Calculations on CoAu4Ni2Cu (P4mm) with PBEsol yield an elastic constant C13 of 176.2 GPa, an elastic constant C33 of 201.6 GPa, an elastic constant C44 of 94.27 GPa, a max. atomic spin moment ms of 1.800 μ_B, a Poisson's ratio νH in the Hill approximation of 0.383 and an isotropic aggregate VP of 4.043 km/s.
With r2SCAN, we obtain for Mn2Fe3Ni5 (P4/mmm) (remark: doubtful: it relaxed to a cell whose proportions differ from the given one's by over 8%) an elastic constant C13 of 159.0 GPa, an elastic constant C33 of 245.1 GPa, an elastic constant C44 of 111.2 GPa, a max. atomic spin moment ms of 3.687 μ_B, a Poisson's ratio νH in the Hill approximation of 0.321 and an isotropic aggregate VP of 5.726 km/s.
With GFN1-xTB (tight binding), we obtain for B2AsN (P-4m2) an elastic constant C13 of 133.4 GPa, an elastic constant C33 of 426.0 GPa, an elastic constant C44 of 188.8 GPa, a Poisson's ratio νH in the Hill approximation of 0.202, a hardness (Vickers, empirical estimate) of 26.58 GPa and an isotropic aggregate VP of 9.780 km/s.
Calculations on CaAuAs (P-6m2) with PBEsol yield an elastic constant C13 of 25.63 GPa, an elastic constant C33 of 78.74 GPa, an elastic constant C44 of 20.24 GPa, a Poisson's ratio νH in the Hill approximation of 0.321, an isotropic aggregate VP of 3.675 km/s and a speed of sound (shear waves, polycrystal) of 1.886 km/s.